Computed values

compound & space group & case & theory & remark & result \\
\hline
CdHg$_6$Te$_7$ & R3m, rhombohedral & - & PET-MAD-S 1.6 (machine-learned potential) & without LO-TO splitting & ω$_{max}$(Γ) 146 cm-1 \\
Ag$_2$GeSTe$_2$ & P3m1, trigonal & - & PET-OMat-S (machine-learned potential) & without LO-TO splitting & ω$_{max}$(Γ) 197 cm-1 \\
STi & P6$_3$/mmc, hexagonal & sheared by +4.5% between the [11-20] and [1-100] axes & vdW-DF2 & without LO-TO splitting & ω$_{max}$(Γ) 304 cm-1 \\
Al$_2$MoN$_4$V & P3m1, trigonal & - & TM & - & volume per atom 9 Å^3/atom \\
AlCdGa$_2$La & I-4m2, tetragonal & - & r2SCAN & - & ΔE$_f$ -0.5 eV/atom \\
ordered GaP$_{0.6}$Sb$_{0.4}$ & R3m, rhombohedral & - & PBEsol & - & volume per atom 23 Å^3/atom \\
ordered Sn$_{0.5}$Si$_{0.5}$O$_2$ & Cmmm, orthorhombic & (001)-plane biaxial strain: -3% & r2SCAN & - & volume per atom 10 Å^3/atom \\
ordered MgGa$_{1.5}$Al$_{0.5}$O$_4$ & R3m, rhombohedral & - & r2SCAN+rVV10 & doubtful: it includes the strain energy of another functional's geometry & ΔE$_f$ -2.6 eV/atom \\